Ge2 In2 O7 (Fd-3m, No. 227) by r2SCAN → ΔHf -1.8 eV atom⁻¹